{"formula": "NdGa3", "sg": "P63/mmc", "xc": "DFT-r2SCAN", "calculated density [g/cm³]": 7.17, "formation energy ΔE_cp relative to the most competing phases [meV atom⁻¹]": 8, "total DOS at the Fermi energy [per eV per atom]": 0.28}
{"formula": "BaLaSn", "sg": "I4/mmm", "xc": "r2SCAN+rVV10", "calculated density [g/cm³]": 5.52, "formation energy ΔE_cp relative to the most competing phases [meV atom⁻¹]": 41, "cohesive energy (E_coh) [eV/atom]": 4.04, "total DOS at the Fermi energy [per eV per atom]": 0.52}